formula & symmetry & system & method & remark & result \\
\hline
pyridine adsorbed on bare Ge(100), with buckled dimers (p(2×2)) & - & coverage 0.78 per nm², intact & r2SCAN+rVV10 & - & deformation energy of the surface 0.13 eV; deformation energy of the adsorbate 0.04 eV; interaction energy of the deformed adsorbate and surface -1.72 eV; nonlocal dispersion term of the adsorption energy -0.30 eV \\
Ir & Fm-3m & Pb on Ir's site at the coherent twin boundary on (111) & PBEsol on r2SCAN geometries & not checked against measurements & segregation energy (on the site nearest the fault plane, negative if bound) -0.111 eV \\
beta-Si$_{3}$N$_{4}$ & P6$_{3}$/m & pair made of a Ti dopant on a Si site and interstitial H ($\mathrm{Ti_{Si}}$–$\mathrm{H_{i}}$), charge +1, C1 symmetry, local vibrational mode: the 2nd highest of 4, a bend or wag of H across its bond to N & r2SCAN meta-GGA & - & share of the mode's kinetic energy (on the defect's H) 0.92; share of the mode's kinetic energy (on an N 1.07 Å from the defect's H) 0.05; angle of the motion from the c axis (for the defect's H) 90 degrees \\
amorphous In-Ga-Zn oxide (In:Ga:Zn = 3:1:1) & - & In atom (bonded to 5 O; 3.88 Å from the defect) at an O vacancy (charge +2; the missing O was bonded to 2 In and 1 Ga; nearest metals Ga at 1.9 Å, In at 2.2 Å, In at 2.2 Å, In at 3.4 Å and In at 3.8 Å) & LAK on r2SCAN geometries & such values missed their lab check, which had only other elements; a learned potential made the glass; includes a lasting rearrangement of the glass & quadrupole coupling C_Q of ¹¹⁵In 227 MHz \\
F in place of one Ti atom 1.0 Å below the Si-terminated C54-TiSi2(111) surface & - & axes a < b < c, F relaxes off the site & RPBE on rescaled rev-vdW-DF2 geometries & the same calculation in rev-vdW-DF2 missed its lab check on pure metals; the clean surface is partly reconstructed & substitution energy (F taken from gaseous HF minus ½ H2, Ti returned to solid Ti) 1.48 eV; segregation energy (from the like site 4.7 Å deep, negative if this site is favored) -3.17 eV \\
amorphous In-Ga-Zn oxide (In:Ga:Zn = 3:1:2) & - & Zn atom (bonded to 4 O; 3.92 Å from the defect) at an O vacancy (charge +2; the missing O was bonded to 3 In and 1 Zn; nearest metals Zn at 1.9 Å, In at 2.3 Å, In at 2.4 Å, In at 2.6 Å and In at 3.4 Å) & r2SCAN meta-GGA & such values missed their lab check; a learned potential made the glass; includes a lasting rearrangement of the glass & quadrupole coupling C_Q of ⁶⁷Zn -30.3 MHz; field-gradient asymmetry η 0.81 \\
the gas-phase dissociative ionization e⁻ + GeMe2(OMe) → GeMe(OMe)⁺ + CH3 + 2 e⁻ & - & - & PBE0-D3(BJ)//ωB97X-D3(BJ) & not checked against measurements & thermochemical threshold energy at 0 K 9.72 eV \\
Ru(CH2CHCHCH2)(PhEt) adsorbed on Ru(10-11) & - & PhEt: ethylbenzene & rev-vdW-DF2 & this method missed its lab check on binding energies & harmonic free energy of adsorption at 10 Pa (200 °C) -3.74 eV; harmonic free energy of adsorption at 10 Pa (300 °C) -3.44 eV; harmonic free energy of adsorption at 10 Pa (400 °C) -3.15 eV \\
free pair of neutral strontium and barium atoms & - & lowest-energy state found, with respect to the isolated atoms & scalar-relativistic ωB97M-V & not checked against measurements & interaction energy (2.4 Å apart) 3.706 eV; interaction energy (2.6 Å apart) 2.474 eV; interaction energy (2.8 Å apart) 1.840 eV; interaction energy (3 Å apart) 1.507 eV; interaction energy (3.25 Å apart) 1.211 eV; interaction energy (3.5 Å apart) 0.811 eV \\
bare Cu(111) & - & surface Cu atom (bonded to 9 Cu, and to O of the adsorbate; level with the adsorbate-free surface's top heavy atom) beside reacted POCl3 (split into Cl2OP (on Cu) and Cl (on Cu)), coverage 1.14 per nm² & r2SCAN+rVV10 & other products may be lower & shortest bond length Cu-Cu 2.46 Å; longest bond length Cu-Cu 2.61 Å; bond length Cu-O (to the adsorbate) 2.07 Å \\
CH$_{3}$/Si(111) at 1 ML coverage (one CH$_{3}$ on every topmost Si) & - & etch step (*Si)3Si(CH3) + HCl(g) → (*Si)2SiCl(CH3) + *SiH (HCl breaking the Si-Si back bond), lateral cell size: 1.15 nm² & r2SCAN+rVV10 & this method missed its lab check on barriers & activation barrier (from the adsorbed state) 2.09 eV; transition-state energy (relative to the separated reactants) 1.95 eV; reverse barrier 1.01 eV \\
aqueous cleavage of the Si-O bond of SiH-O at a corner of the cage Si4O6, whose other corners bear H (a cluster model of hydrogen silsesquioxane) by F⁻ & - & 3 additional explicit water molecules, 1 M etchant, associative mechanism & r2SCAN-D4/SMD//B3LYP-D4 & this method missed its lab check; no saddle was found, so a constrained structure stands in for it; in ωB97M-V/SMD it lies below a neighboring minimum, so is no barrier from that side & Gibbs energy of the first transition state relative to the separated reactants (Si-F forms, 25 °C) 36.1 kJ/mol \\
the reaction CH3CH2C* → CH3CHC* + H* on Ru/Si-terminated CsCl-type RuSi(110) & - & - & optB88-vdW//rev-vdW-DF2 & the same calculation in rev-vdW-DF2 missed its lab check & activation barrier from the adsorbed reactant 0.45 eV \\
interstitial O in a stack of monoclinic HfO2(001) between TaC(001) electrodes & - & 2.6 Å from the electrode's outer plane at interface 1, 7.5×10¹³ per cm² & LAK & one site in one model; the defect moves or rebonds away from this site; includes a wider rearrangement of the stack; not checked against measurements & formation energy at the electrode's Fermi level (against O2 molecules) -4.20 eV \\
orthorhombic ZrSi & Cmcm & off-stoichiometric, +0.2 at.% Si & PBEsol + transition-state theory with r2SCAN vibrations & the same calculation in r2SCAN missed its lab check on diffusion in compounds; a lower path may exist & Arrhenius activation energy at 300 °C of the net-transport (not tracer) diffusivity of Si (along a) 3.49 eV; log10 of the net-transport (not tracer) diffusivity of Si in cm²/s at 100 °C (along a) -53.2; log10 of the net-transport (not tracer) diffusivity of Si in cm²/s at 300 °C (along a) -36.8; log10 of the net-transport (not tracer) diffusivity of Si in cm²/s at 400 °C (along a) -32.2 \\
reaction Rh(C2H4)2(Cp)* → Rh(cyclo[CCHCHCHCH])(C2H4)2* + H* on Rh(111) precovered with 1.9 (Cp) per nm² & - & periodic surface cell of 1.57 square nanometres & harmonic transition-state theory on r2SCAN+rVV10//rev-vdW-DF2 & the same calculation in rev-vdW-DF2 missed its lab check on clean surfaces' barriers; any barrier to entering the layer is left out; the slab's lower magnetic state isn't used; may be too fast, as any rise to the separated fragments isn't counted & log10 of the reaction probability per collision from the gas (300 °C, if the layer doesn't block it) 0.0 \\
4H-SiC & P63mc & Cr on Si's site, on the quasi-cubic site of Si, net spin 3 μB at charge -1 and 4 μB at charge -2 & HSE06 hybrid DFT & such barriers missed their lab check, and real ones can be far lower & classical capture barrier from the configuration-coordinate curves (electron capture at charge -1) 0.03 eV; Marcus capture barrier (electron capture at charge -1) 0.03 eV \\
gas-phase reaction Ga(NH2)2(NMe2) → Ga(NH2)(NMe2) + NH2 & - & - & r2SCAN-D4//PBE0-D3(BJ) & not checked against measurements & bond dissociation enthalpy at 298 K 347.9 kJ/mol \\
B33 TiNi & - & r2SCAN cell and atomic positions, with b > c > a & LAK & - & ballistic conductance per area (across the (111) plane) 0.411 ×10¹⁵ S/m² \\
amorphous Al$_{2}$O$_{3}$ surface model with OH at 7.2 nm⁻² and a bound Mo(C$_{6}$H$_{6}$) species produced from Mo(C$_{6}$H$_{6}$)$_{2}$ with loss of C$_{6}$H$_{6}$ & - & reaction Mo(C6H6)* + H2 → MoH(C6H6)* + H* (with that H on an atom that held the fragment), 1.11 nm² periodic slab model & rev-vdW-DF2//r2SCAN+rVV10 & not checked against measurements; a lower path may exist; one patch of a glass that a learned potential made; the precursor's own reaction is doubtful; the saddle may be that of another motion; the slab has a lower form & activation barrier (from the adsorbed state) 1.96 eV; transition-state energy (relative to the separated reactants) 1.66 eV \\
gas-phase dissociative electron attachment e⁻ + SiMe2(OMe)2 → SiMe2(OMe) + OCH3⁻ & - & - & r2SCAN-D4//ωB97X-D3(BJ) & not checked against measurements & thermochemical threshold energy at 0 K 3.46 eV \\
gaseous RuI2(CO) & - & name: carbonyldiiodoruthenium & ωB97X-D3(BJ) & - & zero-point energy 0.264 eV; lowest harmonic wavenumber 24 cm-1; highest harmonic wavenumber 2158 cm-1 \\
hexagonal Co & P6$_{3}$/mmc & (0001) cleavage through a layer of interstitial C, Γ_C = 4.78 nm⁻² (1 per 4 primitive 2D cells), cell charge q = 0, cleaved between atomic planes spaced by 1.98 Å & GGA-PBEsol & - & traction (at a rigid opening of 2.2 Å) 4.74 GPa \\
amorphous oxide of In and Ga in the atomic ratio 1:1 & - & O atom (neighbours Ga at 1.80 Å (which has 4 O), In at 2.14 Å (6 O), In at 2.22 Å (6 O)), undefected host, quenched structure no. 4 & HSE06 ΔSCF on r2SCAN geometries & not checked against measurements; a learned potential made the glass & core-level O 1s binding-energy shift (relative to its element's mean in the defect-free film) -0.66 eV \\